Calculated properties

According to r2SCAN, an O atom (bonded to 2 In, 1 Ga and 1 Zn; 3.40 Å from the defect) at interstitial H (charge +1; as a hydroxyl; nearest metals Ga at 2.3 Å, In at 2.8 Å, In at 2.9 Å, In at 3.2 Å and In at 3.3 Å) in a-InGaZnO₄ at a low density of 5.53 g/cm³ (remark: such values missed their lab check; a learned potential made the glass) has a ¹⁷O quadrupolar coupling constant C_Q of 3.87 MHz and a quadrupolar asymmetry parameter ηQ of 0.17.